Calculated properties

compound  system  theory  remark  energy of the solute at its most stable segregation site minus that on a substitutional site in bulk CoSi2 [eV]
Sn-for-Co substitution at the Σ11 (113)[1-10] symmetric tilt grain boundary in cubic fluorite-type CoSi2  solute coverage of one atom per 0.94 nm²  DFT-PBEsol  not checked against measurements  -0.98